Computed values

At the DFT-LDA level, B1 ScSe shows a K0 of 99 GPa.
At the DFT (PBEsol) level, BeCdZnSe3 in P3m1, no. 156 shows a K0 of 62 GPa.